Simulation summary

| compound | symmetry | functional | formation energy [eV per atom] |
|---|---|---|---|
| Ca1 Ge3 Pt4 Sr2 | No. 115 | r2SCAN | -0.86 |
| Dy1 In1 Rh1 | No. 189 | r2SCAN | -0.86 |
| Y8RhIn3 | P63mc | r2SCAN | -0.57 |
| Fe1 Nb3 Ru2 | No. 65 | r2SCAN | -0.19 |
| Am2(CN2)3 | C2/m | r2SCAN | -0.66 |
| Ca2NiIr2 | Immm | r2SCAN | -0.40 |
| In5 Ir2 Ti4 | No. 10 | r2SCAN | -0.49 |
| Cs1 Pu1 S2 | No. 166 | r2SCAN+rVV10 | -1.96 |
| O9 P3 Ti1 | No. 9 | r2SCAN+U | -2.60 |
| BaYS2 | R3m | r2SCAN+rVV10 | -2.29 |
| Ba1 Ir2 N2 Yb1 | No. 115 | r2SCAN | -0.82 |
| CsCmO2 | P63/mmc | r2SCAN | -2.68 |
| Co3 Mg2 P1 | No. 194 | r2SCAN | -0.27 |
| Ca1 P1 Pd2 | No. 62 | r2SCAN | -0.92 |
| CuCoF5 | Immm | r2SCAN+U | -1.92 |
| Au1 Bi2 Pt7 Sb2 | No. 139 | r2SCAN | -0.22 |